Simulation summary

CrRh2Se4 in P-1, no. 2, Mn replacing Rh (MnRh), sublattice concentration 1/8 by DFT (PBEsol) → average DOS within approximately ±0.4 eV of the Fermi level 0.590 states/eV per atom, spin polarization near the Fermi level -0.33 %, total spin moment per cell 4.117 μB, largest local magnetic moment (spin contribution) 3.391 μB
beta-magnesium orthosilicate, Na replacing Mg (NaMg) (site 1 of 3), sublattice concentration 1/8 by r2SCAN meta-GGA → total spin moment per cell 1 μB, largest local magnetic moment (spin contribution) 0.265 μB
ordered Rb1.5K0.5SnI6 in P1, no. 1 by r2SCAN meta-GGA → electron effective mass 0.61 m₀
ScHf2Pt2 in P4/mbm, no. 127, neutral Sc vacancy (VSc), periodic cell with 30 atoms by r2SCAN meta-GGA → average outward displacement of the defect's nearest neighbors 0.045 angstrom, maximum host-atom displacement 0.122 angstrom
Y3PtPd2Sn3 in P-62m, no. 189, (10-10) surface plane, 6.4 Å slab by PET-MAD-S 1.6 (machine-learned potential) → surface formation energy 1.34 J/m²
CsNa2H2F in Immm, no. 71, (010) surface plane, 6.9 Å slab by HSE06 hybrid DFT → z_max − z_min of the slab's atomic positions 4.850 angstrom, shortest interatomic distance 2.163 angstrom
LuInO3 in Pnma, no. 62, (100) surface plane, 11.4 Å slab by r2SCAN+D4 → electron affinity (EA) 3.82 eV
SrGeH6 in R-3m, no. 166 by PET-OMAD-S (machine-learned potential) → mean atomic volume 10.0 Å3/atom
TaSn2Se6 in C2/m, no. 12, 2D sheet, 1 monolayer by r2SCAN+D3(BJ) → cleavage energy Ecl 0.31 J/m²
Pt2Al3 in P-3m1 by r2SCAN meta-GGA → average DOS within approximately ±0.2 eV of the Fermi level 0.164 states/eV per atom
La2Rh3ZnSi4 in P-4m2, no. 115, neutral Zn on the Si site (ZnSi) (site 1 of 3), 40-site supercell, all Δμ = 0 relative to the elemental phases by r2SCAN meta-GGA → ΔEf 1.02 eV
Hf2CuZn6 in P-3m1, no. 164, (10-10) surface plane, 9.2 Å slab by r2SCAN+D3(BJ)-ATM+SOC → work function φ 3.95 eV
NbFeB4 in P6/mmm, no. 191, neutral O at an interstitial site (O_i), periodic cell with 24 atoms by MS0 → average DOS within approximately ±0.4 eV of the Fermi level 0.302 states/eV per atom
Nb3Rh in P4/mmm, no. 123, neutral Nb on the Rh site (NbRh), 32-atom cell, Nb-rich growth conditions by r2SCAN meta-GGA → ΔEf -0.51 eV
Pb2SnS2Se in P-3m1, no. 164 by DFT-LDA (remark: doubtful: it includes the strain energy of another functional's geometry) → formation energy -0.51 eV atom⁻¹
SnGe10Si in P3m1, no. 156, neutral Si on the Sn site (SiSn), periodic cell with 48 atoms by r2SCAN meta-GGA → average outward displacement of the defect's nearest neighbors -0.164 angstrom, maximum host-atom displacement 0.200 angstrom